Computed values

* CsFeUSe3 (No. 63): HSE06 theoretical energy gap 0.00 eV
* NiMnS4 (No. 74): HSE06 theoretical energy gap 0.25 eV
* Ag2SnGeSe4 (Pmn21): r2SCAN+rVV10 theoretical energy gap 1.14 eV
* Pb3TiO5 (No. 4): GW (G₀W₀@r2SCAN) theoretical energy gap 4.06 eV
* ScNi2Zn10 (Cmcm): r²SCAN theoretical energy gap 0.00 eV
* Ba2UZrO6 (No. 12): HSE06 theoretical energy gap 2.41 eV
* Na6ZnSi2 (No. 12): HSE06 theoretical energy gap 0.26 eV
* La2YRhO6 (No. 14): HSE06 theoretical energy gap 3.63 eV
* scandium(III) sulfide (Sc2S3) (No. 62): r²SCAN theoretical energy gap 1.73 eV [expt.: Sc2S3 (Fddd): band gap 2.8 eV]
* LaCu5Ag (No. 62): r²SCAN theoretical energy gap 0.00 eV
* barium cerium niobate (Ba2CeNbO6) (No. 12): HSE06 theoretical energy gap 2.03 eV
* Ra2NpAmO6 (Fm-3m): HSE06 theoretical energy gap 2.46 eV
* Rb2GdInO4 (P-3m1): HSE06 theoretical energy gap 3.50 eV
* BaHfWN4 (No. 11): HSE06 theoretical energy gap 3.04 eV
* AlTi2V2S8 (No. 44): HSE06 theoretical energy gap 1.01 eV
* Hg3RuO2F6 (No. 164): r2SCAN+rVV10 theoretical energy gap 0.65 eV
* NaScPo2 (No. 166): HSE06 theoretical energy gap 1.15 eV
* Ba2CeSbO6 (C2/m): HSE06 theoretical energy gap 3.23 eV
* SrCa7Mn6Ti2O24 (No. 38): HSE06 theoretical energy gap 2.20 eV
* BaSrPdF6 (No. 41): HSE06 theoretical energy gap 4.01 eV
* Y2MgRhO6 (No. 14): HSE06 theoretical energy gap 1.66 eV
* KZnMoF6 (No. 74): r2SCAN+U theoretical energy gap 4.04 eV
* Eu3IrO7 (Cmcm): HSE06 theoretical energy gap 0.92 eV
* Ti5RuIr4 (P4/mmm): r²SCAN theoretical energy gap 0.00 eV